DFT results

Within TPSS, elpasolite Cs₂AgBiBr₆ (+1% (111) biaxial strain) is found to have a strain energy of 0.556 meV/atom and a mean in-plane normal stress in the tension-positive convention of 0.258 GPa. Within DFT-LDA, ZrSe3 (Cmcm) is found to have a near-Fermi-level density of states (DOS, window half-width ≈ 0.2 eV) of 0.244 states/eV per atom. TaMo2Si3C6 (P3m1) was studied in GGA-PBEsol, where its near-Fermi-level density of states (DOS, window half-width ≈ 0.4 eV) equals 0.326 states/eV per atom. Within SOGGA, Cs₂In₂Bi₂S (I4/mmm) is found to have a near-Fermi-level density of states (DOS, window half-width ≈ 0.2 eV) of 0.442 states/eV per atom. Within HSE, MnFe8Pd2Ni (Pmm2) (-1.2% uniaxial strain along [001]) is found to have a net magnetic moment μ of 2.47 μB/atom. Ta₇Rh₆ (R-3m) was studied in MACE-MPA-0 (machine-learned potential), where its bulk modulus B0 equals 213 GPa. Within GGA-PBEsol, Li4Sr4As3P (Pm) (at 3 GPa) is found to have an orientationally averaged effective hole mass (harmonic average) of 0.318 mₑ. Within HSE, Sr₄Sb₂Se (I4/mmm) is found to have an electron band mass of 0.14 mₑ.